DFT results

Calculations on Cs2LaCu3F12 (space group R-3m) with DFT (r2SCAN) yield a mean Bader basin volume (Cs) of 34.8 Å³, a mean Bader basin volume (La) of 17.9 Å³, a mean Bader basin volume (Cu) of 8.0 Å³ and a mean Bader basin volume (F) of 14.3 Å³.
With DFT (r2SCAN), we obtain for YCo3Sn2 (space group P6/mmm) a mean interband ε2 from 800 to 2500 nm of 36.